crystal & symmetry & system & method & remark & bulk modulus K [GPa] \\
\hline
Cd$_{3}$Hg$_{3}$Zn$_{2}$Se$_{8}$ & Cmm2 & - & r2SCAN meta-GGA & - & 54 \\
CrZnSSe & Cm & - & MACE-MPA-0 (machine-learned potential) & not the ground state; doubtful & 54 \\
Ir$_{2}$PtNiSi$_{4}$ & Amm2 & - & PET-OMat-S (machine-learned potential) & - & 200 \\
PbSi2C3 & P3m1 & - & MACE-MPA-0 (machine-learned potential) & - & 193 \\
Zr$_{3}$Mo$_{4}$CrN$_{8}$ & P3m1 & - & PET-OMat-S (machine-learned potential) & - & 263 \\
Hf$_{2}$CO & R$\bar{3}$m & - & SevenNet-l3i5 (machine-learned potential) & - & 199 \\
Al2PSb & R3m & at 2 GPa & DFT (PBEsol) & - & 74 \\
Ba2NbTiO6 & P4/mmm & - & DFT (PBE) & - & 164 \\